{"formula": "gaseous GeCl(NMe2)2", "case": "name: chlorobis(dimethylamido)germanium", "xc": "G0W0@ωB97X-D3(BJ)//ωB97X-D3(BJ)", "remark": "not checked against measurements", "binding energy of occupied level 1 counted down from the HOMO, degenerate levels counted once [eV]": 8.0, "binding energy of occupied level 2 counted down from the HOMO, degenerate levels counted once [eV]": 8.7, "binding energy of occupied level 3 counted down from the HOMO, degenerate levels counted once [eV]": 8.9, "binding energy of occupied level 4 counted down from the HOMO, degenerate levels counted once [eV]": 9.8, "binding energy of occupied level 5 counted down from the HOMO, degenerate levels counted once [eV]": 11.1, "binding energy of occupied level 6 counted down from the HOMO, degenerate levels counted once [eV]": 11.4}
{"formula": "(101)-oriented alpha-cristobalite SiO2 with 4.9 Q3 Si-OH surface sites per nm²", "case": "band of the O-C stretch of CH2 bonded to C and O (mixed with the rock of CH3 bonded to C; the 2nd highest in wavenumber of 3 such; one mode per cell) at the reacting site after the step O-H* + Hf(OEt)4 → O-Hf(OEt)3* + EtOH, 1.6 nm² per periodic cell", "xc": "rev-vdW-DF2", "remark": "not checked against measurements; the product may have lower forms", "infrared intensity I⊥ (per cell, field perpendicular to the surface plane) [km/mol]": 0.1}
{"formula": "H/Ge(110) (H-capped everywhere but the reacting site)", "case": "loss peak (mostly the Ge-H stretch of GeH bonded to three Ge; the higher in wavenumber of 2 such) in the infrared difference spectrum (after less before, reacting groups only, field normal to the surface, 20 cm-1 line width) of the step BH3(g) → BH2* + H* (at two bonded surface atoms (bare Ge and bare Ge)), 1.4 nm² per periodic cell", "xc": "r²SCAN+rVV10", "remark": "the product may have lower forms", "harmonic wavenumber [cm⁻¹]": 2038}
{"formula": "a-InGaZnO (In:Ga:Zn = 3:1:1)", "case": "metal atom (of those within 4 Å) whose 1s level changes most at interstitial H (charge +1)", "xc": "LAK on r²SCAN geometries", "remark": "such values missed their lab check; a learned potential made the glass", "mean absolute ⁷¹Ga quadrupolar coupling constant C_Q over 4 sites where that atom is Ga [MHz]": 21.0, "lowest absolute value of e²qQ/h (C_Q) for ⁷¹Ga among 4 such sites occupied by gallium [MHz]": 16.1, "max abs(C_Q) of ⁷¹Ga for 4 sites with Ga as that atom [MHz]": 26.6, "1σ spread in the absolute ⁷¹Ga quadrupole coupling constant C_Q across 4 sites where the atom is Ga [MHz]": 4.3}
{"formula": "Co in fcc Ir (at the Σ7 (321)[-111] STGB)", "case": "dopant on Ir site, 3.62 dopant atoms/nm²", "xc": "r²SCAN + Landauer transport", "remark": "this method missed its lab check on pure metals' clean boundaries; what a magnetic solute adds depends strongly on the functional; may not be converged", "spin-up areal resistance [fΩ m²]": 1.80, "specific resistance for spin-down electrons [fΩ m²]": 1.72}
{"formula": "a-InGaZnO (In:Ga:Zn = 1:4:1)", "case": "O atom (bonded to 3 Ga; 2.71 Å from the defect) at interstitial H (charge -1; as H on metal; nearest metals Ga at 1.7 Å, Ga at 1.8 Å, Ga at 2.7 Å, Ga at 2.9 Å and Zn at 3.2 Å)", "xc": "HSE06 on r²SCAN geometries", "remark": "such values missed their lab check; a learned potential made the glass; usually not the lowest form at this charge", "¹⁷O quadrupole coupling constant (C_Q) [MHz]": 5.91}
{"formula": "CH-on-Se defect in unsupported monolayer GaSe", "xc": "HSE06", "equilibrium charge state at midgap [e]": -1, "highest stable charge state [e]": 1, "lowest stable charge state [e]": -1}
{"formula": "A-lanthanum oxide", "case": "Zr–vacancy complex (Zr_La–V_La), charge -2, atom: O with 3 La at 2.29 to 2.33 Å, 2.5 Å from the defect", "xc": "PBEsol ΔSCF on r²SCAN geometries", "remark": "such values missed their lab check", "ΔEB(O 1s) relative to the same site in the perfect lattice [eV]": -0.60, "O 1s binding energy minus its site-averaged value in the defect-free lattice [eV]": -0.47}
{"formula": "polar orthorhombic Hf0.5Zr0.5O2 (space group 29) with cation-site Ba at 3.12% and compensating O vacancies on 1.56% of the O sublattice", "case": "biaxially strained (-2%) (111) film, single Zr16Hf15BaO63 SQS, coherent polarization reversal, O-crossing path through Pbcm (cation planes traversed)", "xc": "LDA", "remark": "not checked against measurements", "polarization switching barrier [meV per formula unit]": 122.3, "total energy change on polarization reversal with the dopant configuration frozen [meV per formula unit]": -5.3, "ferroelectric polarization Ps along c, half of the total reversal 2P_s [μC cm⁻²]": 61.5}
{"formula": "regular silicon–oxygen bond near the interface of nitrided SiO2 on silicon(001)", "case": "0.9 Å into the amorphous SiO2 from interface 1, total charge 0, reaction: among the atoms of Si-O + H2O, a step that breaks O-H and forms Si-O and O-H", "xc": "RPBE", "remark": "one path at one site in one model; the reactants have a lower arrangement; not checked against measurements", "energy change of the reaction (products minus reactants) [eV]": 1.63}
{"formula": "reaction SiH2I2* → SiHI2* + H* on Si-terminated NbSi2(10-12) precovered with 7.8 CH3 per nm²", "case": "slab cell with a surface area of 1.53 nm²", "xc": "optB88-vdW//rev-vdW-DF2", "remark": "the same calculation in rev-vdW-DF2 missed its lab check on clean surfaces' barriers; the surface itself rearranges; the layer rearranges into a higher form than its reference, and a lower one may exist; may include a further rebuilding of the surface; any barrier to entering the layer is left out", "apparent activation energy relative to the gas-phase reactant [eV]": 0.75}
{"formula": "hydroxyl-terminated α-Al2O3(0001) at a bridging OH coverage of 15.3 nm⁻²", "case": "C atom (in a molecule with no bond to the surface; bonded to 3 H and C; one of 2 alike) of intact adsorbed SiMe3(NEt2), 0.73 nm⁻² coverage", "xc": "r²SCAN ΔSCF on r²SCAN+rVV10 geometries", "remark": "not checked against measurements", "core-level C 1s binding-energy shift (relative to C bonded to 3 H and C in gaseous SiMe3(NEt2)) [eV]": -0.61, "initial-state part of the C 1s shift (relative to C bonded to 3 H and C in gaseous SiMe3(NEt2)) [eV]": 0.07, "final-state (screening) part of the C 1s shift (relative to C bonded to 3 H and C in gaseous SiMe3(NEt2)) [eV]": -0.68}
{"formula": "adsorbed Ta monomer on Ru(0001) stretched biaxially by 1.5%", "xc": "r²SCAN+rVV10", "remark": "the program warned about an electronic state", "hcp-site energy referenced to the fcc site [eV]": -0.465}
{"formula": "amorphous In-Zn oxide (In:Zn = 1:1)", "case": "O atom (bonded to 3 In and 1 Zn; 3.93 Å from the defect) at interstitial H (charge +1; as a hydroxyl; nearest metals In at 2.6 Å, In at 2.7 Å, In at 2.7 Å, In at 2.8 Å and In at 2.9 Å)", "xc": "HSE06 on r²SCAN geometries", "remark": "such values missed their lab check; a learned potential made the glass", "¹⁷O quadrupole coupling constant (C_Q) [MHz]": -2.47}
{"formula": "hydroxylated m-HfO2(-111) with 2.3 terminal and 2.3 bridging OH per nm²", "case": "reaction O-H* + O-SiH3* → (O)2SiH2* + H2 (later ligand exchange; following O-H* + SiH3(NiPr2) → O-SiH3* + HNiPr2; the grafted Si is bonded to two O of the surface), A_cell = 1.31 nm²", "xc": "RPBE//r²SCAN+rVV10", "remark": "not checked against measurements", "reaction energy ΔE with the products at infinite separation [eV]": -0.68, "reaction energy to the separated products, at the best site found [eV]": -0.89, "E_adsorbed products − E_reactants, before desorption [eV]": -0.16}
{"formula": "polar orthorhombic HfO2 (space group 29) with cation-site Mg at 3.12% and compensating O vacancies on 1.56% of the O sublattice", "case": "biaxially strained (+2%) (001) film, single Hf31MgO63 SQS, coherent polarization reversal, O-crossing path through Pbcm (cation planes traversed)", "xc": "r²SCAN+rVV10", "remark": "not checked against measurements", "polarization switching barrier [meV per formula unit]": 164.4, "total energy change on polarization reversal with the dopant configuration frozen [meV per formula unit]": 0.0, "ferroelectric polarization Ps along c, half of the total reversal 2P_s [μC cm⁻²]": 69.7}